{"compound": "junction between Al0.1875Ga0.8125P0.5Sb0.5 and ZnS0.375Se0.625, coherently strained to (110)-oriented Ge", "method": "HSE06+SOC", "hole barrier from Al0.1875Ga0.8125P0.5Sb0.5 into ZnS0.375Se0.625 [eV]": 1.437, "theoretical band gap of Al0.1875Ga0.8125P0.5Sb0.5 [eV]": 1.050, "theoretical band gap of ZnS0.375Se0.625 [eV]": 2.409}
{"compound": "Ni(111)/Si3N4(10−10) (α-silicon nitride structure) interface", "method": "r2SCAN+rVV10", "interface spacing [Å]": 1.65}